Simulation summary

According to r²SCAN, Lu3HgN (Pm-3m) has a real dielectric function ε_1(633 nm) of 20 and an optical dielectric constant (imaginary part, 633 nm) of 19.
According to r²SCAN, ScTiNiIr (F-43m) has a real dielectric function ε_1(633 nm) of -0.07 and an optical dielectric constant (imaginary part, 633 nm) of 14.
According to r²SCAN, Ba2Ni4CuSi4 (C2/m) has a real dielectric function ε_1(633 nm) of -2.2 and an optical dielectric constant (imaginary part, 633 nm) of 12.
At the r²SCAN level, Cu2YLaGe2 (P-3m1) shows a real dielectric function ε_1(633 nm) of -2.6 and an optical dielectric constant (imaginary part, 633 nm) of 16.
At the r²SCAN level, GaZn6Cu (P4/mmm) shows a real dielectric function ε_1(633 nm) of -33 and an optical dielectric constant (imaginary part, 633 nm) of 8.5.
At the r²SCAN level, Sc6Sb2Te3Se (C2/m) shows a real dielectric function ε_1(633 nm) of 4.5 and an optical dielectric constant (imaginary part, 633 nm) of 7.7.
According to r²SCAN+rVV10, Rh2SrBaGe2 (P4mm) has a real dielectric function ε_1(633 nm) of -1.3 and an optical dielectric constant (imaginary part, 633 nm) of 13.
At the r²SCAN level, Zn4AuPt (C2/m) shows a real dielectric function ε_1(633 nm) of -13 and an optical dielectric constant (imaginary part, 633 nm) of 11.
According to r²SCAN, La2ZrIr3Ge4 (P-4m2) has a real dielectric function ε_1(633 nm) of 2.0 and an optical dielectric constant (imaginary part, 633 nm) of 13.
At the r²SCAN level, Mg4Cu3Au (P4/mmm) shows a real dielectric function ε_1(633 nm) of -21 and an optical dielectric constant (imaginary part, 633 nm) of 16.
According to r²SCAN, Al2Ga2CaBa (P-3m1) has a real dielectric function ε_1(633 nm) of -1.5 and an optical dielectric constant (imaginary part, 633 nm) of 12.
At the r²SCAN level, Ga7Ba (C2/m) shows a real dielectric function ε_1(633 nm) of -12 and an optical dielectric constant (imaginary part, 633 nm) of 34.
According to r²SCAN, Al2Mn2LaC (P4/mmm) has a real dielectric function ε_1(633 nm) of -1.6 and an optical dielectric constant (imaginary part, 633 nm) of 18.
According to r²SCAN, La4Y3In4 (Immm) has a real dielectric function ε_1(633 nm) of -3.3 and an optical dielectric constant (imaginary part, 633 nm) of 20.
At the r²SCAN level, Hf2RhCu3 (P4mm) shows a real dielectric function ε_1(633 nm) of 12 and an optical dielectric constant (imaginary part, 633 nm) of 17.
According to r²SCAN, Al13Fe3 (R3c) has a real dielectric function ε_1(633 nm) of 9.2 and an optical dielectric constant (imaginary part, 633 nm) of 29.